First-principles data

With PET-OMat-S (machine-learned potential), we obtain for Co2 Ge1 Ni1 Si1 [P3m1] (remark: without LO-TO splitting) a highest zone-center phonon frequency of 444 cm-1.
With GGA-PBE, we obtain for TaNbN2 [P-6m2] (remark: without LO-TO splitting) a highest zone-center phonon frequency of 640 cm-1.
Calculations on Ni2 Sb2 Sr1 Ti1 [R3m] with MACE-MPA-0 (machine-learned potential) (remark: without LO-TO splitting) yield a highest zone-center phonon frequency of 238 cm-1.
With GGA-PBEsol, we obtain for Ag2 Cd1 Li1 [P4/mmm] (remark: without LO-TO splitting) a highest zone-center phonon frequency of 363 cm-1.
Calculations on AgCuF4 [P21/c] with PET-MAD-S 1.6 (machine-learned potential) (remark: without LO-TO splitting) yield a highest zone-center phonon frequency of 603 cm-1.
With PET-OMAD-S (machine-learned potential), we obtain for ZnSiN2 [R3m] (remark: without LO-TO splitting) a highest zone-center phonon frequency of 1009 cm-1.
Calculations on Al3 As3 Ga2 P2 [Cm] with PET-OMat-S (machine-learned potential) (remark: without LO-TO splitting) yield a highest zone-center phonon frequency of 410 cm-1.
With EAM (force field), we obtain for Al2 Co1 Cu1 [Pmn2_1] (remark: doubtful: it relaxed to a cell whose proportions differ from the given one's by over 8%; without LO-TO splitting) a highest zone-center phonon frequency of 319 cm-1.
With PET-OMat-S (machine-learned potential), we obtain for Al1 In4 N5 [C2/m] (remark: without LO-TO splitting) a highest zone-center phonon frequency of 564 cm-1.
Calculations on Mg1 S2 Se1 Zn2 [P3m1] with GGA-PBE (remark: without LO-TO splitting) yield a highest zone-center phonon frequency of 364 cm-1.
With GGA-PBEsol, we obtain for NbWC [P3m1] (remark: without LO-TO splitting) a highest zone-center phonon frequency of 669 cm-1.
Calculations on As1 Co1 Cu1 Sb1 [P3m1] with GGA-PBEsol (remark: without LO-TO splitting) yield a highest zone-center phonon frequency of 259 cm-1.
With GGA-PBEsol, we obtain for Al1 In1 O3 [Cc] (remark: without LO-TO splitting) a highest zone-center phonon frequency of 798 cm-1.
With PET-OMat-S (machine-learned potential), we obtain for Br3 Cl3 Cs2 Ti1 [R3m] (remark: without LO-TO splitting) a highest zone-center phonon frequency of 307 cm-1.
With PET-OMat-S (machine-learned potential), we obtain for Al3 Co3 Ti2 [R3m] (remark: without LO-TO splitting) a highest zone-center phonon frequency of 333 cm-1.
With GGA-PBEsol, we obtain for Pd1 Pt1 Te2 [P-3m1] (remark: without LO-TO splitting) a highest zone-center phonon frequency of 170 cm-1.